LuGaF6 (space group R-3) by r2SCAN+D3(BJ)-ATM → ε(0) 6.5
CsK2BiF6 (space group R3) by DFT-PBEsol → ε(0) 6.8
15R-ZnS (space group R3m), +3.6% [11-20] uniaxial strain by DFT-PBEsol → ε(0) 9.1; vs measured: unstrained ZnS (phase not stated): static permittivity 8.3 (300 K)
KLaSrF6 (space group P3) by DFT-r2SCAN (remark: doubtful) → ε(0) 11.0
HfZrGe2O8 (space group Cm), at 10 GPa by DFT-PBEsol → ε(0) 11.6
InSe (space group Pnnm) by DFT-PBEsol (remark: doubtful: it relaxed to a cell whose proportions differ from the given one's by over 8%) → ε(0) 24.7; vs measured: InSe (phase not stated): static permittivity 10.6
MgCdZn3Se5 (space group R3m) by DFT-r2SCAN → ε(0) 9.1
NaInSe2 (space group P-3m1), -3% biaxial strain in (0001), no Poisson relaxation by DFT-r2SCAN → ε(0) 13.5
Be2Sn2P3As (space group C2), -1.2% biaxial strain in the (001) plane by DFT-PBEsol (remark: doubtful) → ε(0) 13.7
Y2GeO5 (space group Cmc21), -1% biaxial strain parallel to (001) by DFT-r2SCAN → ε(0) 13.3
diamond (C), +1.5% biaxial strain parallel to (110) by DFT-r2SCAN → ε(0) 5.8; vs measured: unstrained C (diamond, Fd-3m): static permittivity 5.7 (CVD)
Na3GaP2O8 (space group C2/m) by DFT-r2SCAN → ε(0) 11.2
Na2LaO6I (space group R-3), +2% biaxial strain in (11-20), no Poisson relaxation by DFT-PBEsol → ε(0) 22.7
CaSc2O4 (space group Cmcm) by DFT-PBEsol → ε(0) 22.0
In4Al2As3P3 (space group P3m1) by DFT-PBEsol (remark: doubtful) → ε(0) 13.4
AgScGeS4 (space group I-4) by DFT-PBEsol → ε(0) 9.5
Na2ZnSiS2Se2 (space group Fmm2) by DFT-PBEsol → ε(0) 7.6
LaSbO4 (space group I41/a) by DFT-PBEsol → ε(0) 22.0
Zn2InPN4 (space group I-4) by DFT-PBEsol → ε(0) 11.4
CsAuF6 (space group R-3), -3% biaxial strain in the (10-10) plane by DFT-r2SCAN → ε(0) 4.2
ZnGe2O5 (space group C2/c) by DFT-PBEsol → ε(0) 11.3
Hf2TiGeO8 (space group C222), fixed Hf2SnGeO8 cell by DFT-PBEsol (remark: doubtful: two programs disagree under PBEsol) → ε(0) 86.7
LaHSe2 (space group P21/m), fixed LaHS2 cell by DFT-r2SCAN → ε(0) 11.4
Cu2CdSiS4 (space group I-42m) by DFT-PBEsol (remark: doubtful) → ε(0) 10.4